First-principles data

## TiNbMoAl in P4mm
HISS results
DOS near EF (about ±0.4 eV): 0.352 states/eV per atom

## tetragonal Al3LaSi in I4mm, no. 107, In-for-Al substitution (In_Al) (5-fold site), 1 in every 15 substituted
DFT-LDA results
remark: doubtful: it includes the strain energy of another functional's geometry
energy of substitution: 0.33 eV

## hexagonal AsBaGe in P-6m2, no. 187
r2SCAN meta-GGA results
ΔEf: -0.74 eV/atom

## monoclinic Ge5Si2 in Cm, no. 8, neutral Ge vacancy (V_Ge) (site 7 of 10), Ge-rich limit, 42-atom supercell
SevenNet-l3i5 (machine-learned potential) results
ΔEf: 1.62 eV

## cubic Cu3Mo4O12Y in Im-3, no. 204
r2SCAN meta-GGA results
theoretical density: 6.641 g/cm³
average nearest-neighbor distance ⟨dNN⟩: 2.027 angstrom
unit cell dimension a: 7.535 angstrom
average bond length from Mo to its 6 closest atoms: 1.985 angstrom

## tetragonal Fe2LuSi2 (100) in I4/mmm, no. 139, slab thickness = 5.8 Å
HSE12s results
net magnetic moment μ: 1.21 μB/atom

## orthorhombic Fe2Ni3Pd3 in Pmmm, no. 47, Zn-for-Ni substitution (Zn_Ni) (site 2 of 3), 1 in every 12 substituted
DFT (PBEsol) results
DOS near EF (about ±0.4 eV): 0.931 states/eV per atom
near-EF spin polarization: -62.59 %
largest single-site spin moment (m_max): 3.121 Bohr magnetons

## monoclinic Br4I2K2Ti (001) in C2/m, no. 12, slab thickness = 12.5 Å
r2SCAN meta-GGA results
electron affinity χ: 4.74 eV

## Mn2As2O7 in C2/m, (110) surface, 5.2 Å film
DFT-LDA results
remark: not the ground state
largest single-site spin moment (m_max): 4.747 Bohr magnetons

## monoclinic Ag2Ga2STe3 in C2, no. 5, neutral Ag vacancy (V_Ag), 32-atom supercell, referenced to the pure elements
DFT (PBEsol) results
ΔEf: 0.58 eV

## tetragonal Co4FeGa5 (110) in P4/mmm, no. 123, slab thickness = 8.0 Å
DFT (PBEsol) results
net magnetic moment μ: 0.22 μB/atom

## tetragonal Ge3Ni2Zr in I4/mmm, no. 139, Sn-for-Ge substitution (Sn_Ge) (7-fold site), 1 in every 12 substituted
BEEF-vdW results
DOS near EF (about ±0.4 eV): 0.412 states/eV per atom